| Crystal | Method | Shortest Nb-Nb distance [Å] |
|---|---|---|
| Σ15 (5-12)[11-2] symmetric tilt grain boundary in bcc Nb | r²SCAN | 2.53 |